Crystal, Symmetry, Case, experimental value, Method, Calculated smallest direct gap [eV]
SrInCuS3, Cmcm, -, -, HSE06, 1.609
CdZn4SeTe4, R3m, -, -, HSE06, 1.264
B3 AlP, -, -, "smallest direct gap 3.6 eV (cubic, 4.2 K, at Γ point)", r2SCANh, 4.505
TiO2(B), C2/m, "ε = +1.5% along [001], all other strain components zero", "unstrained TiO2 (anatase, I41/amd): smallest direct gap 3.5 eV", PBEsol, 2.966
Cs2SnCl5Br, I4mm, -, -, PBEsol+D3, 2.118
CO2, Pa-3, external pressure of 2 GPa, -, LDA, 7.084
ordered Sn0.125Si0.875, Pmm2, keeping the GeSi7 lattice, -, B1WC, 0.974
GaAl5PAs5, P3m1, biaxially strained by +1.2% in the (0001) plane, -, GW (G₀W₀@r2SCAN), 2.191